We ran transition-state theory on r²SCAN+rVV10 on the reaction C3H9OSi* + H2 → C3H10OSi + H* at a full inhibitor layer of (dimethylamino)trimethylsilane (bound by SiMe3(NMe2) + H* → SiC3H9* + C2H7N; 2.5 per nm²) on amorphous HfO2 with 6.7 OH per nm² (1.19 nm² cell, gas at 10 Pa) (remark: this method missed its lab check on layers' densities and losses; one patch of a glass that a learned potential made) and found that its Arrhenius activation energy referenced to the adsorbed state at 250 °C is 1.63 eV, its log10 of the frequency factor for reaction of the adsorbed molecule in s⁻¹ at 250 °C is 10.3, its base-10 logarithm of the unimolecular rate constant from the adsorbed state in s⁻¹ at 250 °C is -5.4, its log10(k_rev/s⁻¹) at 250 °C is 12.4 and its log10 of the reaction probability at 250 °C is -18.4.
We ran PBE0-D3(BJ) on the gas-phase reaction TeHMe → Te + CH4 and found that its imaginary frequency of the transition state (absolute value) is 1042 cm-1, its TS Te-H bond distance (cleaving bond) is 1.729 Å, its TS Te-C bond distance (cleaving bond) is 2.385 Å and its C-H distance of the forming bond at the TS is 1.429 Å.
We ran ωB97M-V//r²SCAN+rVV10 on octafluorocyclobutane adsorbed on bare Ge(100), with buckled dimers (p(2×2)) (coverage 0.78 per nm², intact) (remark: the same calculation in r2SCAN+rVV10 missed its lab check) and found that its binding energy to the surface (negative if bound) is -0.46 eV.
We ran transition-state theory on HSE06-D3(BJ)//r²SCAN+rVV10 with a ωB97M-V cluster correction on the etch step (*Si)3Si(OH) + HBr(g) → (*Si)3SiBr + H2O(g) (HBr replacing OH) on (111) face of silicon with all top-layer atoms singly terminated by OH (1.15 nm² cell) (remark: r2SCAN+rVV10 missed its lab check on barriers; a higher saddle may lie on the way; the saddle covers only a later part of the step) and found that its decadic logarithm of the barrier-crossing frequency per vacant site in s⁻¹ from the gas at 1 Torr and 25 °C is -1.0, its decadic logarithm of the barrier-crossing frequency per vacant site in s⁻¹ from the gas at 1 Torr and 250 °C is 0.0, its decadic logarithm of the barrier-crossing frequency per vacant site in s⁻¹ from the gas at 1 Torr and 600 °C is 0.6, its barrier-crossing rate constant from the first point on the reaction path at 25 °C, expressed as log10(k/s⁻¹) is 2.2, its barrier-crossing rate constant from the first point on the reaction path at 250 °C, expressed as log10(k/s⁻¹) is 6.6 and its barrier-crossing rate constant from the first point on the reaction path at 600 °C, expressed as log10(k/s⁻¹) is 8.9.